Computed values

r2SCAN+rVV10 run on W(110)–O(2×1), 0.5 ML, 3-fold hollow, removal of one surface atom as W(g), 1.13 nm² slab cell (remark: not checked against measurements; an upper bound) finished: energy required for removal at the least strongly held site found, any ligands being taken from the surface = 9.83 eV
HSE06//r2SCAN+rVV10 run on mixed H/Cl-terminated Ge(111), made from the one-H-per-top-Ge-atom surface by replacing 7.2 H per nm² with Cl, removal of one surface atom as GeCl(g), 1.25 nm² slab cell (remark: not checked against measurements; an upper bound) finished: energy required for removal at the least strongly held site found, any ligands being taken from the surface = 4.48 eV
RPBE//r2SCAN+rVV10 run on initially bare ZrN(100), after adsorbing 1.2 O per nm², removal of one surface atom as ZrO(g), 0.84 nm² cell (remark: not checked against measurements; a rebuilt layer, which a real surface needn't reach; an upper bound) finished: energy required for removal at the least strongly held site found, any ligands being taken from the surface = 6.22 eV
r2SCAN+rVV10 run on initially clean cubic TaN(100) after adsorption of 20.8 O atoms per nm², removal of one surface atom as NO(g), 0.77 nm² slab cell (remark: not checked against measurements; a rebuilt layer, which a real surface needn't reach; an upper bound; r2SCAN+rVV10's magnetism here may be an artefact; the slab may be too thin; the starting surface has a lower form) finished: energy required for removal at the least strongly held site found, any ligands being taken from the surface = 8.95 eV
rev-vdW-DF2//r2SCAN+rVV10 run on initially bare tetragonal SrTiO3(001), SrO-ended, after replacing 5.0 O per nm² by 2 F each, removal of one surface atom as SrF2(g), 1.21 nm² cell (remark: not checked against measurements; a rebuilt layer, which a real surface needn't reach; an upper bound) finished: energy required for removal at the least strongly held site found, any ligands being taken from the surface = 4.68 eV
rev-vdW-DF2//r2SCAN+rVV10 run on initially bare rutile GeO2(110), after adsorbing 5.6 HCl per nm², removal of one surface atom as H2O(g), 1.07 nm² cell (remark: not checked against measurements; an upper bound; sensitive to the slab's thickness) finished: energy required for removal at the least strongly held site found, any ligands being taken from the surface = 0.88 eV
HSE06//r2SCAN+rVV10 run on initially bare 4H-SiC(11-20), after adsorbing 1.9 H per nm², removal of one surface atom as SiH(g), 1.07 nm² cell (remark: not checked against measurements; an upper bound) finished: energy required for removal at the least strongly held site found, any ligands being taken from the surface = 9.30 eV
RPBE//r2SCAN+rVV10 run on initially bare diamond(100), with symmetric dimers (2×1), after adsorbing 4.0 HF per nm², removal of one surface atom as CF(g), 1.01 nm² slab cell (remark: not checked against measurements; an upper bound; its electronic state is in doubt; r2SCAN+rVV10's magnetism here may be an artefact) finished: energy required for removal at the least strongly held site found, any ligands being taken from the surface = 7.87 eV